DFT-r2SCAN run on cubic Mg₂IrCu [Fm3̄m, no. 225] finished: shear modulus = 29 GPa, Young modulus = 80 GPa
DFT-r2SCAN run on triclinic NaF₂(BF₄) [P1̄, no. 2] finished: shear modulus = 8 GPa, Young modulus = 22 GPa